compound	space group	system	theory	result
orthorhombic SrZnSnSe<sub>4</sub>	Ama2	-	r²SCAN	shear modulus 19 GPa; Young's modulus 47 GPa
tetragonal TaMo<sub>8</sub>	I4/mmm	spin-orbit: if heavy	the Boltzmann equation for a metal (r2SCAN, scaled by Ziman's formula, with PBEsol's spin-orbit correction)	phonon-limited resistivity at 77 K by Ziman's formula in r2SCAN, with any correction for spin-orbit coupling 0.78 μΩ cm
triclinic Fe<sub>5</sub>(PO<sub>4</sub>)<sub>4</sub>	P-1	-	r2SCAN+U	bulk modulus 74 GPa
Bi4GeTe7	P-3m1	-	strained cells' levels (r2SCAN, without spin-orbit coupling)	holes' deformation potential 5.4 eV